Simulation summary

With r2SCAN+rVV10, we obtain for a gain peak (mostly the bend of OH bonded to Si; the lower in wavenumber of 2 such) in the infrared difference spectrum (after less before, reacting groups only, field normal to the surface, 20 cm-1 line width) of the step O-H* + SiMe3(NC4H8) → O-SiMe2(NC4H8)* + CH4 on amorphous SiO2 with a surface OH density of 4.1 nm⁻² (1.5 nm² cell) (remark: such values missed their lab check in r2SCAN+rVV10; one small patch, and a learned potential made the glass; the product may have lower forms) a harmonic vibrational wavenumber ν̃ of 1169 cm⁻¹.